Within PBEsol, the point defect V_{Co}^× in tetragonal W2CoPt (I4/mmm) (36-atom supercell, referenced to the pure elements) is found to have a formation energy E_f of 2.62 eV.

A neutral Zn-on-Co antisite in ZrCoZn4 (Pmma) (24-atom cell, from the pure elements) was studied in LDA (remark: doubtful: it includes the strain energy of another functional's geometry), where its formation energy E_f equals 0.25 eV.

Within PBEsol, a neutral Zn vacancy (site 2 of 3) in Ba2Au3Zn4Al (P-4m2) (40-atom cell, from the pure elements) is found to have a formation energy E_f of 0.80 eV.

The point defect O_{i}^× in trigonal RaPtBiO6 (P312) (27-atom supercell, referenced to the pure elements) was studied in N12 (remark: doubtful: it includes the strain energy of another functional's geometry), where its formation energy E_f equals 2.96 eV.

The point defect V_{S}^× in monoclinic Cs2Al2P2S (C2/m) (35-atom supercell, referenced to the pure elements) was studied in r2SCAN, where its formation energy E_f equals 3.81 eV.

Within HSE06, the point defect V_{N}^× (site 1 of 3) in monoclinic In4N3P (Pm) (32-atom supercell, referenced to the pure elements) (remark: doubtful: it includes the strain energy of another functional's geometry) is found to have a formation energy E_f of 0.94 eV.

Within PBEsol, a neutral Pd-on-Hf antisite in HfFe4Pd (F-43m) (24-atom cell, from the pure elements) is found to have a formation energy E_f of 1.68 eV.

A neutral Ti-on-Sr antisite (site 2 of 2) in Sr3NbTi2O9 (P-3m1) (30-atom cell, from the pure elements) was studied in PBEsol, where its formation energy E_f equals 4.04 eV.